| Compound | Space group | System | Theory | Remark | Result |
|---|---|---|---|---|---|
| amorphous In-Ga-O with In:Ga = 2:1 | - | Ga atom (bonded to 5 O; 3.92 Å from the defect) at interstitial H (charge +1; as a hydroxyl; nearest metals In at 2.5 Å, In at 2.6 Å, Ga at 2.6 Å, In at 2.6 Å and In at 2.7 Å) | r²SCAN | such values missed their lab check; a learned potential made the glass | ⁷¹Ga C_Q 10.0 MHz; asymmetry parameter of the nuclear quadrupole interaction 0.68 |
| Ru in place of one Si atom 1.4 Å below the Si-terminated MnP-type RhSi(011) surface | - | axes b < a < c | RPBE on rescaled rev-vdW-DF2 geometries | the same calculation in rev-vdW-DF2 missed its lab check on pure metals | substitution energy of Ru for Si relative to bulk Ru and bulk Si 3.33 eV; E_seg (vs. equivalent site 4.2 Å deep, negative when this site is preferred) -0.49 eV |
| orthorhombic zirconia | Pca2_1 | C dopant on an O site, at the 4a Wyckoff position with 3 Zr + 1 O neighbours, average distance 2.23 Å | r2SCAN with HSE06 band edges | the host's gap may be too narrow | transition level (4+/3+) above E_v 2.28 eV; transition level (4+/3+) below E_c 3.22 eV; transition level (1+/1−) above E_v 2.96 eV; transition level (1+/1−) below E_c 2.54 eV; double acceptor level (1−/2−) above E_v 3.26 eV; double acceptor level (1−/2−) below E_c 2.24 eV |
| single GeSe sheet adopting the SnS crystal structure | - | biaxial strain: -1%, polarization reversal: uniform, lattice: fixed | r2SCAN+rVV10 | not checked against measurements; the gap closes away from the polar form, so it's sensitive to the k-mesh | switching energy barrier 367.58 meV per 4-atom cell |
| La-doped wurtzite AlN with La on 8.33% of cation sites, filling adjacent (0001) planes one after another | - | fully relaxed Al44La4N48 supercell | LDA | the same calculation in r2SCAN+rVV10 missed its lab check | k_t^2 8.9 % |
| amorphous SiBCN (hydrogen content 8 at.%, cell composition Si28B24N54C8H10) | - | one He atom, at the bottleneck of one simulation cell, in a ring of 5 Si, 2 B and 7 N atoms, centered 1.64 Å from the nearest atom of the unperturbed glass, shortest contact He–H 1.75 Å | PBE0-D3(BJ) on r2SCAN+rVV10 geometries | not checked against measurements; the glass is a bond-switching model | E_TS − E_gas for permeation (TS: highest point of the easiest path through the glass, gas: free-gas reference state) 0.22 eV; E_TS − E_min for diffusion (TS: highest point of the easiest path through the glass, min: lowest-energy site) 0.27 eV |
| gaseous SnCl3(OEt) | - | name: trichloro(ethoxo)tin | binary-encounter-Bethe (BEB) theory on Hartree-Fock orbitals with an ωB97M-V threshold | not checked against measurements | Maxwellian-averaged ionization rate coefficient at an electron temperature of 2 eV 2.5e-16 m³/s; Maxwellian-averaged ionization rate coefficient at an electron temperature of 3 eV 2.6e-15 m³/s; Maxwellian-averaged ionization rate coefficient at an electron temperature of 5 eV 2e-14 m³/s; Maxwellian-averaged ionization rate coefficient at an electron temperature of 10 eV 1.2e-13 m³/s |
| SiHF* dissociation to SiH* + F* on Si-terminated IrSi(011) (cell axes ordered b < a < c) | - | - | RPBE//rev-vdW-DF2 | not checked against measurements | ΔE of reaction with adsorbates at infinite separation -0.12 eV |
| H⁺ fragment ion production via e⁻ + AlH(OSiH3) → Al(OSiH3) + H⁺ + 2e⁻ in the gas phase | - | - | r2SCAN-D4//ωB97X-D3(BJ) | not checked against measurements | thermochemical threshold at 0 K 15.27 eV |
| interstitial F in amorphous In-Ga-Zn oxide (In:Ga:Zn = 2:2:1) | - | at a site where it rests at charge -1 as a fluoride ion, with F bonded to In at 2.12 Å, In at 2.18 Å, In at 2.60 Å, Fermi level at the conduction band minimum, against ½F2 | HSE06 | a learned potential made the glass; not checked against measurements; one site in one model | formation energy in charge state -1 -2.96 eV |
| amorphous In-Ga-Zn-O (In:Ga:Zn = 3:2:1) | - | O atom (bonded to 3 In and 1 Zn at 1.93 to 2.27 Å), pristine structure from quench run 2 | r²SCAN | such values missed their lab check; a learned potential made the glass | NQCC C_Q for ¹⁷O -1.65 MHz; asymmetry parameter of the nuclear quadrupole interaction 0.41 |
| amorphous In-Ga-Zn-O (In:Ga:Zn = 1:3:6) | - | H atom (neighbours Zn at 1.76 Å (which has 3 O), Zn at 1.80 Å (4 O); nearest O at 2.22 and 2.30 Å) with the most spin in its sphere at interstitial H (charge 0; as H on metal; nearest metals Zn at 1.8 Å, Zn at 1.8 Å, Ga at 2.4 Å, Ga at 2.7 Å and Zn at 3.0 Å) | LAK on r2SCAN geometries | a learned potential made the glass; the structure isn't a minimum in HSE06; this form is never the stable one in HSE06 | s-channel spin population in the atom's projector augmented-wave sphere 0.212 electrons |
| the aqueous cleavage of the Ti-O bond of Ti(OH)3-OSi(OH)3 (a cluster model of a silicate of Ti) by HF | - | 3 further explicit waters, etchant at 1 mol/L, a path on which the metal first binds the new group | ωB97M-V/SMD//B3LYP-D4 | this method missed its lab check; includes the metal's uptake of water; the metal may hold too few waters; forms with a further bridge, which can be much lower, were left out | reactant-complex free energy at 25 °C, referenced to the free reactants 13.6 kJ/mol; relative Gibbs energy of TS1 (Ti-F bond forming and H transfer, 25 °C, separated reactants taken as zero) 17.3 kJ/mol; ΔG of the first intermediate (bond unbroken, new non-aqua ligand on the metal) vs. separated reactants at 25 °C -31.6 kJ/mol; ΔG of TS2 vs. separated reactants (H transfer, 25 °C) 3.5 kJ/mol; G(INT2) − G(separated reactants) at 25 °C (bond intact, new non-aqua ligand on the metal) -1.2 kJ/mol; ΔG(TS3, Ti–O cleavage) vs. separated reactants at 25 °C 4.2 kJ/mol |
| N(Si)2 dangling-bond defect near the interfaces of Si3N4 with the polar faces of GaN | - | 5.5 Å into the amorphous Si3N4 from interface 1, the Ga face, (0001), of GaN against Si3N4, total charge 0, reaction: N• + H2 → N-H + H | r2SCAN+rVV10 | one path at one site in one model; the released atom ends up bonded, not free; not checked against measurements | TS energy referenced to the separated reactants, neutral dangling bond and gas-phase H2 1.01 eV; energy of the final state with respect to the neutral dangling bond plus free H2 -0.06 eV; ΔE of reaction, isolated reactants to isolated products -0.02 eV |
| isolated Mo⁰–Tl⁰ atom pair | - | lowest electronic state found, unrestricted calculation | scalar-relativistic r2SCAN | - | ⟨S²⟩ value at R = 0.4 Å 3.76; ⟨S²⟩ value at R = 0.45 Å 8.75; ⟨S²⟩ value at R = 0.5 Å 0.76; ⟨S²⟩ value at R = 0.6 Å 0.77; ⟨S²⟩ value at R = 0.7 Å 0.76; ⟨S²⟩ value at R = 0.8 Å 0.77 |
| gas-phase ion-pair dissociation e⁻ + BCl3 → BCl2⁺ + Cl⁻ + e⁻ | - | - | PBE0-D3(BJ)//ωB97X-D3(BJ) | not checked against measurements | thermochemical threshold at 0 K 8.94 eV |